DFT results

mBEEF predicts that La6InPb2 (P-62m) has a N(E) within ~0.4 eV of E_F of 1.316 states/eV per atom.
r²SCAN+SOC gives Ge on the Si site (Ge(Si)) in La2RhSi3 (P6/mmm) (1 in 12) a N(E) within ~0.4 eV of E_F of 0.430 states/eV per atom.
vdW-DF predicts that Nb on the Ta site (Nb(Ta)) in WC-type TaN (25% Nb) has a N(E) within ~0.4 eV of E_F of 0.079 states/eV per atom.
v2-sregTM gives Hf3Zr3Al2C2 (Cm) a N(E) within ~0.4 eV of E_F of 0.625 states/eV per atom.
HSEsol gives a neutral Ni vacancy (site 3 of 3) in TaNi7 (P-6m2) (24-atom cell) a N(E) within ~0.4 eV of E_F of 0.699 states/eV per atom.
HSE06+D3(BJ) gives neutral antisite W on the Ta sublattice (W(Ta)) (site 1 of 2) in Ta2WMoS8 (P3m1) (48-atom cell) a N(E) within ~0.4 eV of E_F of 0.238 states/eV per atom.
DFT-PBEsol gives Cu on the Pt site (Cu(Pt)) in NbPtSi (Pnma) (1 in 8) a N(E) within ~0.4 eV of E_F of 0.531 states/eV per atom.
DFT (LDA) gives neutral interstitial H (H(i)) in NpB2 (P6/mmm) (24-atom cell) (remark: doubtful: the cells may differ in a second way, such as a distortion that only some of them made, so their differences needn't come from the stated change) a N(E) within ~0.4 eV of E_F of 0.951 states/eV per atom, a M_tot per cell of 0.000 μB and a largest local spin magnetic moment μ_spin of 0.000 μB.